{"compound": "Heusler HfPd2Sn", "space_group": "Fm-3m", "system": "(110) surface, 6.9 Å film", "method": "r²SCAN+SOC", "near-Fermi-level density of states (DOS, window half-width ≈ 0.2 eV) [states/eV per atom]": 0.671}
{"compound": "Ag₂ClF₂", "space_group": "Fddd", "system": "(001) slab, slab thickness = 7.1 Å", "method": "PBEsol", "near-Fermi-level density of states (DOS, window half-width ≈ 0.2 eV) [states/eV per atom]": 0.504}
{"compound": "Cu₂GaRuSc₄", "space_group": "R3̄m", "method": "r2SCAN", "near-Fermi-level density of states (DOS, window half-width ≈ 0.2 eV) [states/eV per atom]": 0.538}
{"compound": "Sc₇Y₃", "space_group": "C2/m", "system": "(010) slab, slab thickness = 7.0 Å", "method": "HISS", "near-Fermi-level density of states (DOS, window half-width ≈ 0.2 eV) [states/eV per atom]": 1.337}
{"compound": "Cu₈Se", "space_group": "I4/mmm", "system": "(100) slab, slab thickness = 7.8 Å", "method": "HSE06", "remark": "doubtful", "near-Fermi-level density of states (DOS, window half-width ≈ 0.2 eV) [states/eV per atom]": 0.197}
{"compound": "CrTa₂", "space_group": "I4/mmm", "system": "(001) slab, slab thickness = 9.7 Å", "method": "PBEsol", "near-Fermi-level density of states (DOS, window half-width ≈ 0.2 eV) [states/eV per atom]": 0.830}
{"compound": "Co₂Ga₅Sr", "space_group": "Immm", "system": "(100) slab, slab thickness = 4.0 Å", "method": "r²SCAN+rVV10", "near-Fermi-level density of states (DOS, window half-width ≈ 0.2 eV) [states/eV per atom]": 0.490}
{"compound": "Ag₄Mg₂Sr", "space_group": "I4/mmm", "method": "HSE06", "remark": "doubtful", "near-Fermi-level density of states (DOS, window half-width ≈ 0.2 eV) [states/eV per atom]": 0.293}
{"compound": "iron dinitride", "space_group": "Pnnm", "system": "(010) slab, slab thickness = 4.6 Å", "method": "TM", "near-Fermi-level density of states (DOS, window half-width ≈ 0.2 eV) [states/eV per atom]": 0.426, "spin polarization near EF [%]": -7.96, "largest local magnetic moment (spin contribution) [μB]": 1.516}
{"compound": "LiTl2TiCl6", "space_group": "R-3", "system": "(10-10) surface, 8.0 Å film", "method": "LDA", "near-Fermi-level density of states (DOS, window half-width ≈ 0.2 eV) [states/eV per atom]": 0.646, "spin polarization near EF [%]": 99.99, "largest local magnetic moment (spin contribution) [μB]": 0.888}
{"compound": "CaGaSiZn₂", "space_group": "I4̄m2", "system": "(100) slab, slab thickness = 4.0 Å", "method": "HSE06", "remark": "doubtful", "near-Fermi-level density of states (DOS, window half-width ≈ 0.2 eV) [states/eV per atom]": 0.314}
{"compound": "BaLa₂Zn₃", "space_group": "P4/mmm", "system": "(101) slab, slab thickness = 14.3 Å", "method": "HSE06", "near-Fermi-level density of states (DOS, window half-width ≈ 0.2 eV) [states/eV per atom]": 0.784}
{"compound": "fcc platinum", "system": "(311) slab, slab thickness = 3.5 Å", "method": "LDA", "near-Fermi-level density of states (DOS, window half-width ≈ 0.2 eV) [states/eV per atom]": 1.863}
{"compound": "In₂La₃Mg₃Pd", "system": "film, in (101̄0) orientation,, ≈13-Å-thick layer, indices in the ordered crystal's lattice basis", "method": "MS0", "near-Fermi-level density of states (DOS, window half-width ≈ 0.2 eV) [states/eV per atom]": 1.064}
{"compound": "SrLaAu3", "space_group": "Cmcm", "system": "(001) surface, 6.9 Å film", "method": "WC", "near-Fermi-level density of states (DOS, window half-width ≈ 0.2 eV) [states/eV per atom]": 0.775}
{"compound": "Mg₃Pt₂Rh", "space_group": "P3̄m1", "system": "(101̄0) slab, slab thickness = 7.6 Å", "method": "HSE06", "near-Fermi-level density of states (DOS, window half-width ≈ 0.2 eV) [states/eV per atom]": 0.286}
{"compound": "OPdSc₃", "space_group": "I4/mcm", "method": "PBEsol", "near-Fermi-level density of states (DOS, window half-width ≈ 0.2 eV) [states/eV per atom]": 0.904}
{"compound": "PtRhScSn", "space_group": "I4̄m2", "system": "(100) slab, slab thickness = 6.3 Å", "method": "LDA", "near-Fermi-level density of states (DOS, window half-width ≈ 0.2 eV) [states/eV per atom]": 0.641}
{"compound": "Co2AuCu3Sn6", "space_group": "P312", "system": "(11-20) surface, 3.5 Å film", "method": "AM05", "near-Fermi-level density of states (DOS, window half-width ≈ 0.2 eV) [states/eV per atom]": 0.893}
{"compound": "Ti4RuCoCu2", "space_group": "P4mm", "method": "PBEsol", "near-Fermi-level density of states (DOS, window half-width ≈ 0.2 eV) [states/eV per atom]": 0.773, "spin polarization near EF [%]": -3.53, "largest local magnetic moment (spin contribution) [μB]": 0.990}
{"compound": "Co2Pt2Ni5", "space_group": "C2/m", "method": "HISS", "near-Fermi-level density of states (DOS, window half-width ≈ 0.2 eV) [states/eV per atom]": 0.230, "spin polarization near EF [%]": -20.62, "largest local magnetic moment (spin contribution) [μB]": 2.366}
{"compound": "Co₅Ta₄", "space_group": "I4/mmm", "system": "(100) slab, slab thickness = 8.0 Å", "method": "WC", "near-Fermi-level density of states (DOS, window half-width ≈ 0.2 eV) [states/eV per atom]": 0.997}
{"compound": "Bi3Te4", "space_group": "R-3m", "method": "r²SCAN+D3(BJ)", "remark": "doubtful", "near-Fermi-level density of states (DOS, window half-width ≈ 0.2 eV) [states/eV per atom]": 0.455}
{"compound": "In₄Sn₅", "space_group": "C2/m", "system": "(010) slab, slab thickness = 4.8 Å", "method": "HSE06", "near-Fermi-level density of states (DOS, window half-width ≈ 0.2 eV) [states/eV per atom]": 0.365}
{"compound": "AlCoTi", "space_group": "Cmcm", "system": "(110) slab, slab thickness = 10.9 Å", "method": "r2SCAN", "near-Fermi-level density of states (DOS, window half-width ≈ 0.2 eV) [states/eV per atom]": 0.838}
{"compound": "La6PAs5", "space_group": "C2/m", "system": "(010) surface, 19.4 Å film", "method": "HSE06", "near-Fermi-level density of states (DOS, window half-width ≈ 0.2 eV) [states/eV per atom]": 0.092}
{"compound": "TiV2NiSi2", "space_group": "R-3m", "system": "(11-20) surface, 5.5 Å film", "method": "r²SCAN+rVV10", "remark": "doubtful", "near-Fermi-level density of states (DOS, window half-width ≈ 0.2 eV) [states/eV per atom]": 0.794, "spin polarization near EF [%]": 9.52, "largest local magnetic moment (spin contribution) [μB]": 2.420}
{"compound": "La₂OSn", "space_group": "P4/nmm", "system": "(100) slab, slab thickness = 9.4 Å", "method": "r²SCAN+D3(BJ)", "near-Fermi-level density of states (DOS, window half-width ≈ 0.2 eV) [states/eV per atom]": 0.349}
{"compound": "Mg₃PdZn", "system": "film, in (110) orientation,, ≈9-Å-thick layer, indices in the ordered crystal's lattice basis", "method": "LDA", "near-Fermi-level density of states (DOS, window half-width ≈ 0.2 eV) [states/eV per atom]": 0.392}
{"compound": "AlCu₂Y₃", "space_group": "P4/mmm", "method": "HSE06", "near-Fermi-level density of states (DOS, window half-width ≈ 0.2 eV) [states/eV per atom]": 0.487}
{"compound": "HfMgNiZn", "space_group": "F4̄3m", "system": "(110) slab, slab thickness = 4.4 Å", "method": "r2SCAN", "remark": "doubtful", "near-Fermi-level density of states (DOS, window half-width ≈ 0.2 eV) [states/eV per atom]": 0.732}
{"compound": "Mg₂Rh₂Sr", "space_group": "P4/mbm", "system": "(100) slab, slab thickness = 3.9 Å", "method": "HSE06", "near-Fermi-level density of states (DOS, window half-width ≈ 0.2 eV) [states/eV per atom]": 0.275}